Simulation summary

With LAK on r2SCAN geometries, we obtain for an O atom (bonded to 3 In and 1 Zn; 3.00 Å from the defect) at interstitial H (charge +1; as a hydroxyl; nearest metals Zn at 2.4 Å, Ga at 2.5 Å, Zn at 2.5 Å, In at 2.9 Å and In at 3.1 Å) in a-In–Ga–Zn–O with cation ratio In:Ga:Zn = 3:2:1 (remark: such values missed their lab check; a learned potential made the glass; the sign means little, as η is near 1) a ¹⁷O NMR quadrupolar coupling parameter C_Q of -2.20 MHz.
With r²SCAN, we obtain for an O atom (bonded to 1 Ga and 2 Zn; 3.88 Å from the defect) at an O vacancy (charge +2; the missing O was bonded to 1 Ga and 2 Zn; nearest metals Zn at 1.8 Å, Ga at 2.4 Å, Zn at 2.5 Å, Zn at 2.7 Å and Ga at 2.8 Å) in a-In–Ga–Zn–O with cation ratio In:Ga:Zn = 1:3:6 (remark: such values missed their lab check; a learned potential made the glass; includes a lasting rearrangement of the glass) a ¹⁷O NMR quadrupolar coupling parameter C_Q of 4.45 MHz and an EFG asymmetry parameter η of 0.70.
Calculations on an O atom (bonded to 1 In and 2 Ga; 2.60 Å from the defect) at interstitial H (charge -1; as a hydroxyl; nearest metals Ga at 2.5 Å, In at 2.7 Å, Ga at 2.8 Å, Ga at 3.0 Å and In at 3.1 Å) in amorphous InGaO_x (In/Ga = 1/2) with LAK on r2SCAN geometries (remark: such values missed their lab check; a learned potential made the glass; metals trap two of the electrons, and in HSE06 such forms are almost never as stable as charge +1) yield a ¹⁷O NMR quadrupolar coupling parameter C_Q of 6.20 MHz.
Calculations on an O atom (bonded to 3 In and 1 Ga; 3.01 Å from the defect) at an O vacancy with one H 3.6 Å away (charge -1; as H on metal; the missing O was bonded to 2 In and 1 Ga; the metals nearest to the vacant site are Zn at 1.5 Å, In at 1.9 Å, Zn at 2.1 Å, Zn at 2.6 Å and Ga at 3.0 Å) in a-InGaZnO4 (cooling rate 270 K/ps) with HSE06 on r2SCAN geometries (remark: such values missed their lab check; a learned potential made the glass; metals trap two of the electrons, and in HSE06 such forms are almost never as stable as charge +1; includes a lasting rearrangement of the glass) yield a ¹⁷O NMR quadrupolar coupling parameter C_Q of 2.15 MHz.
Calculations on an O atom (bonded to 1 In and 2 Ga; 2.94 Å from the defect) at an O vacancy holding two H (charge +2; as one H on metal and a hydroxyl; the missing O was bonded to 1 Ga and 2 Zn; nearest metals Ga at 1.9 Å, Zn at 2.0 Å, Zn at 2.5 Å, Ga at 3.3 Å and Zn at 3.4 Å) in amorphous In-Ga-Zn oxide (In:Ga:Zn = 1:1:2) with LAK on r2SCAN geometries (remark: such values missed their lab check; a learned potential made the glass) yield a ¹⁷O NMR quadrupolar coupling parameter C_Q of 5.76 MHz.
With LAK on r2SCAN geometries, we obtain for an O atom (bonded to 1 Ga and 3 Zn; to 1 Ga and 2 Zn without the defect; 2.70 Å from the defect) at an O vacancy holding two H (charge 0; as two H on metals; the missing O was bonded to 2 Ga and 1 Zn; nearest metals Zn at 1.7 Å, Ga at 2.3 Å, Ga at 2.3 Å, Zn at 3.4 Å and Ga at 3.4 Å) in amorphous GaZnO_x (Ga/Zn = 1/2) (remark: such values missed their lab check; a learned potential made the glass) a ¹⁷O NMR quadrupolar coupling parameter C_Q of 1.97 MHz.
With r²SCAN, we obtain for an O atom (bonded to 3 In and 1 Zn; 2.42 Å from the defect) at an O vacancy holding two H (charge +2; as one H on metal and a hydroxyl; the missing O was bonded to 3 In; nearest metals In at 1.9 Å, In at 2.2 Å, In at 2.7 Å, In at 3.1 Å and In at 3.3 Å) in amorphous InZnO_x (In/Zn = 5/1) (remark: such values missed their lab check; a learned potential made the glass) a ¹⁷O NMR quadrupolar coupling parameter C_Q of 3.52 MHz and an EFG asymmetry parameter η of 0.24.
Calculations on an O atom (bonded to 2 Ga and 1 Zn; to 2 Ga and 2 Zn without the defect; 2.25 Å from the defect) at an O vacancy holding one H (charge -1; as H on metal; the missing O was bonded to 2 Ga and 2 Zn; nearest metals Ga at 1.8 Å, Zn at 2.2 Å, Ga at 2.4 Å, Zn at 3.3 Å and Ga at 3.6 Å) in a-In–Ga–Zn–O with cation ratio In:Ga:Zn = 1:3:2 with HSE06 on r2SCAN geometries (remark: such values missed their lab check; a learned potential made the glass; metals trap two of the electrons, and in HSE06 such forms are almost never as stable as charge +1) yield a ¹⁷O NMR quadrupolar coupling parameter C_Q of 5.93 MHz.